isolated slab with 5 metal-atom layers built from bulk antipolar Pbca ZrO2 in the (211) orientation, orientation given for a 10.1 × 5.3 × 5.1 Å bulk cell, top and bottom each with 4 × (O exchanged for 2 F) per 91 Å² / PBEsol on r2SCAN+rVV10 geometries (remark: not checked against measurements) / surface energy σ (mean of both faces, relative to the crystal and free HF and H2O at 0 K): -0.19 J m⁻² / relative energy ΔE with the bulk m-phase (P21/c) and isolated HF and H2O at 0 K as reference states: -13.6 meV per cation / E(parent bulk) − E(monoclinic P21/c bulk): 41.0 meV per cation / reaction energy relative to the bare film per O replaced by 2 F, consuming HF and releasing H2O (negative if favorable): -1.968 eV / absolute value of the vacuum-level discontinuity across the film: 0.00 eV